First-principles data

We ran PBEsol on monoclinic HfNZr (Pm) (+1.5% biaxial strain in the (001) plane) and found that its volume is 15.6 Å³ per atom. We ran PET-MAD-S 1.6+D3(BJ) (machine-learned potential) on orthorhombic HfO4Sn (Cmmm) (-2.4% uniaxial strain along [001]) and found that its volume is 12.2 Å³ per atom.